formula, space group, case, theory, remark, result
galena (PbS), Fm-3m, As interstitial defect, DD-RSH-CAM, a lower state may be missing; the guest may have taken a host atom's site; a charge may not be stable; a further charge may be stable; this method missed its lab check, most positive thermodynamically stable charge state 3 e
wurtzite CdS, P63mc, Br on S's site, r²SCAN+rVV10 with HSE06 band edges, this method missed its lab check, most positive thermodynamically stable charge state 1 e; lowest stable net charge 0.00 e